Within rev-vdW-DF2, CH<sub>3</sub>OH adsorbed on Mo(321) already carrying 1.2 C<sub>6</sub>H<sub>6</sub> adsorbates per square nanometre (1.67 nm² cell) is found to have a shortest adsorbate-to-substrate O–Mo bond distance of 2.27 Å, an intra-adsorbate C–H bond length of 1.10 Å, an intra-adsorbate C–O bond length of 1.45 Å and an intra-adsorbate O–H bond length of 1.00 Å.